Computed values

| crystal | space group | case | method | remark | result |
|---|---|---|---|---|---|
| clean Ru(0001) | - | reaction HfCp(NMe2)3 → Hf(C5H5)(NMe2)2* + NMe2* (HfCp(NMe2)3 = (cyclopentadienyl)tris(dimethylamido)hafnium) at a full inhibitor layer of butanethiol (bound by BuSH → C4H9S* + ½ H2; 5.7 per nm²), 1.57 nm² cell, gas at 10 Pa | transition-state theory on r²SCAN+rVV10 | not checked against measurements; a surface atom is drawn up, over an unknown barrier; from a constrained structure, not a true saddle; the inhibitors move aside, over an unknown barrier; with estimated vibrations | log₁₀ of the Arrhenius prefactor for the surface reaction starting from the adsorbed state, in s⁻¹, at 250 °C 8.4; common logarithm of the forward reaction rate coefficient (per second, from the adsorbed state) at 250 °C -69.0 |
| Ga vacancy with added H near the interface of amorphous SiO2 on amorphous InGaZnO4 (model 2) | - | 2.4 Å into the amorphous InGaZnO4 from interface 1 | HSE | one site in one model; includes a wider rearrangement of the stack; the defect moves or rebonds away from this site; not checked against measurements | binding energy E<sub>b</sub> referenced to an isolated H atom, positive for a bound state, with the defect charge unchanged at +1 3.78 eV |
| 5-layer stack of MoS2 in AbA BcB CbC BcB AbA stacking | - | sites lettered from the bottom, anions in capitals | rev-vdW-DF2 with spin-orbit coupling | not checked against measurements | average electrostatic potential at the atoms of layer 2 relative to those of layer 1 (layers numbered from the bottom) -53.0 mV; average electrostatic potential at the atoms of layer 3 relative to those of layer 2 (layers numbered from the bottom) -1.5 mV; average electrostatic potential at the atoms of layer 4 relative to those of layer 3 (layers numbered from the bottom) 1.5 mV; average electrostatic potential at the atoms of layer 5 relative to those of layer 4 (layers numbered from the bottom) 53.0 mV |
| gas-phase reaction e + Si(SiH<sub>3</sub>)Cl → SiH<sub>3</sub>⁺ + SiCl + 2e | - | - | ωB97M-V//ωB97X-D3(BJ) | not checked against measurements | 0 K thermochemical limit for the reaction 10.45 eV |
| rutile GeO2 | P42/mnm | N on O's site next to N on O's site, charge +2, atom: N with 1 N at 1.24 Å and 1 Ge at 1.82 Å, part of the defect | HSE06 ΔSCF on r²SCAN geometries | such values missed their lab check | ΔE<sub>B</sub>(N 1s) relative to N_O (q = -1) 5.22 eV |
| isolated slab with 6 metal-atom layers built from bulk P42/nmc Hf<sub>0.5</sub>Zr<sub>0.5</sub>O<sub>2</sub> in the (101) orientation | - | indexed on a 3.6 × 3.6 × 5.2 Å cell, Hf and Zr in alternate planes, bare, doped with 1 Ge for Hf per 45 Å² cell, dopants in the outermost cation layer | one-shot HSE06 on r²SCAN+rVV10 orbitals and geometries | not checked against measurements | Ge solution energy with rutile GeO<sub>2</sub> as reactant and monoclinic HfO<sub>2</sub> as product 0.152 eV per Ge |
| gas-phase dissociation InBr3(NCMe) → InBr2(NCMe) + Br | - | NCMe: acetonitrile | B2GP-PLYP-D3(BJ)//ωB97X-D3(BJ) | not checked against measurements | dissociation energy at 0 K 3.43 eV |
| zincite (zinc(II) oxide) | - | titanium substituting for zinc, charge +2, no free-carrier scattering, 1e20 defects/cm³ | HSE06 (partly with r²SCAN force constants) + T-matrix and Boltzmann transport | the same calculation in r2SCAN missed its lab check on dopants that give free carriers; the defect's scattering is probably a little low | average inverse phonon lifetime due to defects at 1.5 THz 1.2 ns⁻¹; average inverse phonon lifetime due to defects at 2 THz 3.8 ns⁻¹; average inverse phonon lifetime due to defects at 3 THz 39 ns⁻¹; average inverse phonon lifetime due to defects at 4 THz 59 ns⁻¹ |
| unsupported (001) nanosheet comprising 4 cationic layers of orthorhombic Pca21-ZrO<sub>2</sub> | - | polar axis c, bare, faces named by its polarization as cut | HSE06 on r²SCAN+rVV10 geometries | not checked against measurements | relative energy of the parent bulk polymorph, referenced to bulk monoclinic P21/c 62.7 meV per cation |
| monoclinic HfO2 | P21/c | Zr on Hf's site next to a vacancy of Hf, in the lowest form on its migration path | r²SCAN | a rival form or path lies close; an unsure charge correction; not checked against measurements | relaxation volume in charge state -4 with the Fermi level at the valence band maximum 11.4 Å^3; relaxation volume for q = -4, E<sub>F</sub> at the CBM 8.0 Å^3 |
| CH<sub>3</sub>C(CH<sub>3</sub>)N_ads → CH<sub>3</sub>C(CH<sub>2</sub>)N_ads + H_ads on aluminum-terminated Al<sub>3</sub>Ta(110) | - | - | optB88-vdW//rev-vdW-DF2 | not checked against measurements | ΔE of reaction with adsorbates at infinite separation 0.60 eV |
| interstitial O in amorphous InGaZnO4 of low density (5.24 g/cm³) | - | at a site where it rests at charge 0 as a peroxide ion, with O bonded to Ga at 1.99 Å, In at 2.21 Å, and O bonded to Zn at 2.07 Å, In at 2.25 Å, Zn at 2.29 Å | HSE06 (relaxed in HSE06) | a learned potential made the glass; not checked against measurements, and a related check on crystals missed; the RPA puts such levels lower in energy; one site in one model; includes a lasting rearrangement of the glass | (0/2−) level's depth below the conduction band minimum 1.16 eV |
| the reaction Al(N(CH3)2)F2* → AlF2* + N(CH3)2* on Al/Rh-terminated RhAl(110) | - | - | harmonic transition-state theory on r²SCAN+rVV10//rev-vdW-DF2 | the same calculation in rev-vdW-DF2 missed its lab check on barriers | log10 of the forward rate coefficient in s⁻¹ at 200 °C 5.1; log10 of the forward rate coefficient in s⁻¹ at 300 °C 6.5; log10 of the forward rate coefficient in s⁻¹ at 400 °C 7.5; log10 of the site-normalized backward rate constant in s⁻¹ at unit coverages, 300 °C 9.5; log10 γ at 300 °C, γ = reaction probability per gas-surface collision 0.0 |
| lanthanum disilicide | #141 | off-center C on the Si site | GGA-PBEsol | not checked against measurements; a host atom left its site as it relaxed | defect formation energy relative to the lowest-energy C site at the La-rich limit where a native defect becomes spontaneous 0.00 eV; defect formation energy relative to the lowest-energy C site at the Si-rich limit where a native defect becomes spontaneous 0.74 eV; formation energy relative to the most stable C site, at the midpoint of the chemical potential range 0.01 eV |
| gaseous SbOBr3 | - | name: tribromooxoantimony | ωB97M-V//ωB97X-D3(BJ) | - | E(cation//cation) − E(cation//neutral) -0.62 eV; energy of the relaxed anion relative to the anion at the neutral geometry -1.01 eV |
| the gas-phase dissociative ionization e⁻ + CF2=CFCH=CH2 → CH2CHCFCF + F⁺ + 2 e⁻ | - | parent molecule: 1,1,2-trifluoro-1,3-butadiene | CCSD(T)//ωB97X-D3(BJ) | - | 0 K thermochemical limit for the reaction 22.80 eV |
| amorphous SiO<sub>2</sub> with 4.1×10¹⁴ OH/cm² | - | MoCl5 adsorbed, 1.45 nm² cell, gas at 10 Pa | transition-state theory on HSE06-D3(BJ)//r²SCAN+rVV10 | not checked against measurements; one patch of a glass that a learned potential made; the slab has a lower form | log10(equilibrium coverage) of the molecularly adsorbed species at 250 °C, as a fraction of sites and with reactions neglected -3.5 |
| amorphous Al<sub>2</sub>O<sub>3</sub> capacitor with TaN(001) electrodes and 4.8 excess O atoms per nm² | - | O atom (bonded to 2 Al at 1.74 to 1.79 Å and 1 Ta at 2.09 Å; 1.9 Å into the amorphous Al2O3 from the electrode's outer plane) in a stack | PBEsol ΔSCF on r²SCAN geometries | atoms' shifts narrowly missed their lab check; one small model of the interface; the stack has a lower, rebuilt form; the shift's zero is unsure by a few tenths of an eV | core-level shift (CLS) of O 1s from its mean binding energy in amorphous Al<sub>2</sub>O<sub>3</sub> between 3 and 5.5 Å from the metal -0.40 eV; initial-state O 1s core-level BE shift (zero at the mean line 3–5.5 Å from the metal in amorphous Al<sub>2</sub>O<sub>3</sub>) 0.15 eV; final-state part of the O 1s CLS (vs. a-Al<sub>2</sub>O<sub>3</sub> mean, 3–5.5 Å from the metal) -0.55 eV |
| an adlayer of CO on Co/Si-terminated CoSi2(110) | - | 1.21 nm² cell | harmonic free energies on RPBE//rev-vdW-DF2 | not checked against measurements; rough, and ignores reactions | θ<sub>eq</sub> at 200 °C and 10 Pa CO 4.9 per nm²; θ<sub>eq</sub> at 300 °C and 10 Pa CO 4.9 per nm²; θ<sub>eq</sub> at 400 °C and 10 Pa CO 0.0 per nm² |
| gaseous NbBr | - | name: niobium monobromide | ωB97X-D3(BJ) | - | Nb Hirshfeld charge 0.27 e; Br Hirshfeld charge -0.27 e; Hirshfeld atomic spin population of niobium 3.91; Hirshfeld atomic spin population of bromine 0.09 |
| beta-silicon carbide | - | nickel substituting for silicon, net spin 2 μB at charge 0 and 3 μB at charge -1 | r²SCAN | such values missed their lab check | E<sub>rel</sub> (q = 0, from the q = -1 geometry) 0.24 eV; S<sub>HR</sub> in charge state 0, from the geometry of charge state -1 3.6; ħω_eff, charge state q = 0, along the 0/-1 configuration coordinate 53 meV; E<sub>rel</sub> (q = -1, from the q = 0 geometry) 0.26 eV; S<sub>HR</sub> in charge state -1, from the geometry of charge state 0 3.8; ħω_eff, charge state q = -1, along the 0/-1 configuration coordinate 57 meV |
| the aqueous cleavage of the Ge-H bond of GeH(SiH3)(OH)-H (a cluster model of SiGe) by HF2⁻ | - | 3 further explicit waters, etchant at 1 mol/L, associative path | ωB97M-V/C-PCM//B3LYP-D4 | this method missed its lab check; the change with temperature is unreliable; ωB97M-V's barriers for Ge and SiGe are far above those from measured etch rates | lg(k/s⁻¹) per bond from Eyring theory at 80 °C and c(etchant) = 1 mol/L -6.1 |
| N-doped Σ3 (112)[1-10] symmetric tilt grain boundary of fcc Ir | - | one solute atom per 0.72 nm² | RPBE | only its sign in r2SCAN was checked against measurements | Rice-Wang change in work of separation per solute atom, solute left in its as-cleaved position (negative if embrittling) -2.07 eV |
| amorphous Ga-Zn-O with Ga:Zn = 2:1 | - | O atom (bonded to 1 Ga and 2 Zn; 3.32 Å from the defect) at an O vacancy (charge 0; the missing O was bonded to 3 Ga; nearest metals Ga at 1.4 Å, Ga at 1.6 Å, Ga at 2.3 Å, Ga at 3.4 Å and Zn at 3.4 Å) | r²SCAN | not checked against measurements; a learned potential made the glass; with the core hole its sign may differ | initial-state O 1s core-level binding energy shift relative to the O average in the defect-free film -0.62 eV; O 1s binding energy shift without final-state effects, relative to the same atom in the absence of the defect -0.01 eV |